First-principles data

monoclinic AgBaB3S6 in Cc, monoclinic was studied in DFT (r2SCAN), where its Pugh's ratio B/G equals 2.73, its longitudinal wave velocity equals 3.55 km/s, its S-wave velocity VS equals 1.76 km/s, its Debye velocity equals 1.98 km/s, its Debye temperature (ΘD) equals 208 K and its minimum lattice thermal conductivity equals 0.49 W/m-K.